{"compound": "Hf2GeO6", "space_group": "C2", "method": "DFT-PBE", "formation energy from the elements [eV atom⁻¹]": -2.8}